Q: What does r²SCAN+rVV10 give for CdSc2Se4 (Fd-3m)?
A: The B/G is 3.20, the speed of longitudinal sound waves is 4.41 km s⁻¹, the transverse speed of sound is 2.07 km s⁻¹, the average speed of sound is 2.33 km s⁻¹, the Debye temperature (ΘD) is 237 K and the κph,min is 0.55 W m⁻¹ K⁻¹.

Task: estimate the r²SCAN result for Ta5B6 (#65) (remark: metallic, and in good metals electrons carry most of the heat).
Answer: B/G 1.34, speed of longitudinal sound waves 6.66 km s⁻¹, transverse speed of sound 4.07 km s⁻¹, average speed of sound 4.50 km s⁻¹, Debye temperature (ΘD) 609 K and κph,min 1.7 W m⁻¹ K⁻¹

Q: What does r²SCAN give for SnAu2Ag9 (#123) (remark: metallic, and in good metals electrons carry most of the heat)?
A: The B/G is 4.18, the speed of longitudinal sound waves is 3.45 km s⁻¹, the transverse speed of sound is 1.47 km s⁻¹, the average speed of sound is 1.66 km s⁻¹, the Debye temperature (ΘD) is 189 K and the κph,min is 0.52 W m⁻¹ K⁻¹.

Q: What does r²SCAN give for GaNiZr (#189) (remark: metallic, and in good metals electrons carry most of the heat)?
A: The B/G is 1.83, the speed of longitudinal sound waves is 5.83 km s⁻¹, the transverse speed of sound is 3.27 km s⁻¹, the average speed of sound is 3.64 km s⁻¹, the Debye temperature (ΘD) is 435 K and the κph,min is 1.1 W m⁻¹ K⁻¹.

Task: estimate the r²SCAN result for BiInPt2Hf2 (#122).
Answer: B/G 2.28, speed of longitudinal sound waves 4.04 km s⁻¹, transverse speed of sound 2.12 km s⁻¹, average speed of sound 2.37 km s⁻¹, Debye temperature (ΘD) 252 K and κph,min 0.59 W m⁻¹ K⁻¹

Q: What does r²SCAN+U give for VTi2Ba3O8 (#164)?
A: The B/G is 1.87, the speed of longitudinal sound waves is 5.45 km s⁻¹, the transverse speed of sound is 3.04 km s⁻¹, the average speed of sound is 3.39 km s⁻¹, the Debye temperature (ΘD) is 404 K and the κph,min is 1.0 W m⁻¹ K⁻¹.

Task: estimate the r²SCAN result for Ga4ScSr (#191) (remark: metallic, and in good metals electrons carry most of the heat).
Answer: B/G 1.41, speed of longitudinal sound waves 4.85 km s⁻¹, transverse speed of sound 2.93 km s⁻¹, average speed of sound 3.24 km s⁻¹, Debye temperature (ΘD) 345 K and κph,min 0.76 W m⁻¹ K⁻¹

Task: estimate the r²SCAN result for Cu3BaLi4F12 (#204).
Answer: B/G 1.71, speed of longitudinal sound waves 5.23 km s⁻¹, transverse speed of sound 3.00 km s⁻¹, average speed of sound 3.33 km s⁻¹, Debye temperature (ΘD) 451 K and κph,min 1.3 W m⁻¹ K⁻¹

Q: What does r²SCAN+U give for VSb2O5 (#62)?
A: The B/G is 1.08, the speed of longitudinal sound waves is 3.40 km s⁻¹, the transverse speed of sound is 2.19 km s⁻¹, the average speed of sound is 2.40 km s⁻¹, the Debye temperature (ΘD) is 290 K and the κph,min is 0.71 W m⁻¹ K⁻¹.

Q: What does r²SCAN give for IrCrTaTi (#216) (remark: metallic, and in good metals electrons carry most of the heat)?
A: The B/G is 2.25, the speed of longitudinal sound waves is 5.42 km s⁻¹, the transverse speed of sound is 2.86 km s⁻¹, the average speed of sound is 3.20 km s⁻¹, the Debye temperature (ΘD) is 388 K and the κph,min is 1.0 W m⁻¹ K⁻¹.

Q: What does r²SCAN give for GaInMgS4 (#74)?
A: The B/G is 2.10, the speed of longitudinal sound waves is 5.81 km s⁻¹, the transverse speed of sound is 3.13 km s⁻¹, the average speed of sound is 3.50 km s⁻¹, the Debye temperature (ΘD) is 380 K and the κph,min is 0.90 W m⁻¹ K⁻¹.

Q: What does r²SCAN give for Pd13Se2 (#2) (remark: metallic, and in good metals electrons carry most of the heat)?
A: The B/G is 5.67, the speed of longitudinal sound waves is 3.95 km s⁻¹, the transverse speed of sound is 1.49 km s⁻¹, the average speed of sound is 1.69 km s⁻¹, the Debye temperature (ΘD) is 202 K and the κph,min is 0.62 W m⁻¹ K⁻¹.